Computed values

* O_i at an asymmetric Σ27 GB in bcc W ((1 4̄ 1)/(1̄1 4̄ 5), 35.4°), site 80 of 88, sorted from most to least stable with an ML potential, 0.78 solute atoms nm⁻²: r²SCAN (remark: it moved off that site as it relaxed) shortest O-W distance 2.03 Å, Bader charge of the O solute -1.29 e, Voronoi volume of the O solute 11.2 Å³